Calculated properties

According to TM, orthorhombic Si$_{4}$Ta$_{4}$Ti$_{3}$Zr [Amm2, no. 38] (remark: doubtful: it includes the strain energy of another functional's geometry) has an energy of mixing from ZrTaSi and TiTaSi in the I4/mmm structure of 14.44 meV/atom.

According to DFT (PBEsol), orthorhombic Ag$_{2}$CaGa$_{4}$Y [Amm2, no. 38] has an elastic Debye temperature of 328.1 K.

At the r2SCAN+D3(BJ) level, orthorhombic Sb$_{2}$Se$_{3}$ (-1% equibiaxial strain in (010)) shows a lowest optical phonon at the zone centre (negative if imaginary) of 18.43 cm⁻¹.

At the hybrid DFT (HSE06) level, orthorhombic InO$_{3}$Y [Pnma, no. 62] (+3% (001) biaxial strain, out-of-plane dimension fixed) shows a mean distance to the nearest neighbour of 2.181 Å, a shortest distance from In to its first shell of neighbours of 2.143 Å and a longest distance from In to its first shell of neighbours of 2.285 Å.

According to hybrid DFT (HSE06), orthorhombic As$_{4}$Ba$_{2}$Co$_{3}$Ir [C222, no. 21] has a density of states within about 0.4 eV of the Fermi level of 0.340 states/eV per atom, a spin polarisation near the Fermi level of 34.87 % and a largest spin moment on one atom of 2.168 μB.

According to hybrid DFT (HSE06), fluorite-type PtSn$_{2}$ [Fm$\bar{3}$m, no. 225] has a density of states within about 0.2 eV of the Fermi level of 0.258 states/eV per atom and a mean Fermi velocity of 11.09 10⁵ m/s.

According to PET-MAD-S 1.6 (machine-learned potential), tetragonal Ag$_{2}$Ba$_{2}$F$_{2}$SeTe [P4mm, no. 99] has an elastic constant C44 of 27.35 GPa, a Poisson's ratio (Hill average) of 0.294, a longitudinal speed of sound in a polycrystal of 3.490 km/s, a transverse speed of sound in a polycrystal of 1.886 km/s and an elastic Debye temperature of 217.8 K.

According to r2SCAN+SOC, Hg3SnS2Te2 [P3m1] (at 6 GPa) has a volume of 28.3 Å³ per atom.

According to r2SCAN-L, orthorhombic C$_{2}$TaW [Pmm2, no. 25] has a volume of 11.1 Å³ per atom.

At the PET-MAD-S 1.6 (machine-learned potential) level, orthorhombic Pt$_{2}$SrYZn [F222, no. 22] shows a volume of 22.9 Å³ per atom.

According to DFT (r2SCAN), orthorhombic Hf$_{2}$Pd$_{3}$Zn$_{6}$Zr [Imm2, no. 44] has a lowest optical phonon at the zone centre (negative if imaginary) of 24.68 cm⁻¹.

At the PET-OMat-S (machine-learned potential) level, rhombohedral As$_{4}$In$_{4}$SZn [R3m, no. 160] shows an energy of formation of -0.30 eV per atom.

According to MN15-L, trigonal MoS$_{5}$Se$_{5}$Ti$_{4}$ [P3m1, no. 156] has a calculated band gap of 0.00 eV.

At the r2SCAN-L level, orthorhombic Be$_{4}$OSe$_{3}$ [Amm2, no. 38] shows a mean electron mass of 0.41 electron masses.

At the WC level, rhombohedral Pt$_{3}$Se$_{2}$ [R32, no. 155] shows an energy of formation of 0.07 eV per atom.

According to DFT (PBEsol), monoclinic Cu$_{2}$MgSe$_{2}$SiTe$_{2}$ [C2, no. 5] (remark: doubtful) has a static permittivity of 12.0.

According to MACE-MPA-0 (machine-learned potential), monoclinic AlGaGeO$_{4}$ [Cc, no. 9] has a shear modulus (Hill average) of 28.61 GPa, a Young's modulus (Hill average) of 73.24 GPa, a highest zone-centre vibration of the computed cell of 912.1 cm⁻¹, an energy of mixing from GeGa2O4 and GeAl2O4 in the Ama2 structure of 3.276 meV/atom, a Poisson's ratio (Hill average) of 0.280 and a longitudinal speed of sound in a polycrystal of 5.053 km/s.

At the r2SCAN+D3(BJ)-ATM level, monoclinic AlBInP$_{3}$ [Cm, no. 8] (remark: doubtful: it includes the strain energy of another functional's geometry) shows an energy of formation of -0.33 eV per atom.

According to DFT (r2SCAN), MoPd2Ir [Cmcm] has a density of 14.12 g/cm³, a mean distance to the nearest neighbour of 2.660 Å, a lattice constant a of 5.401 Å, a lattice constant b of 9.719 Å, a lattice constant c of 4.488 Å and a mean distance from Ir to its 12 nearest neighbours of 2.751 Å.

At the PET-OMAD-S (machine-learned potential) level, tetragonal HgNa$_{2}$S$_{4}$Si [I$\bar{4}$2m, no. 121] (-4.5% strain along [110], no Poisson relaxation) (remark: without LO-TO splitting) shows a top optical phonon of 549 cm⁻¹.

At the vdW-DF-cx level, cubic GeMn$_{3}$ [Fm$\bar{3}$m, no. 225] shows a net moment of 1.80 μB per atom. Measurements on GeMn3 (D0_22, I4/mmm) find a saturation moment per atom of 0.23 μB (298 K, composition Mn3.4Ge).

At the DFT (r2SCAN) level, tetragonal CuPtW [P4/nmm, no. 129] (-2% equibiaxial strain in (110)) shows a strain normal to the (110) plane of 2.494 %.

According to DFT (LDA), orthorhombic BeHgMgS$_{3}$ [Imm2, no. 44] (-4.5% equibiaxial strain in (001)) has a volume of 19.0 Å³ per atom.

At the DFT (PBEsol) level, cubic GaPtV [F$\bar{4}$3m, no. 216] shows a bulk modulus of 176 GPa.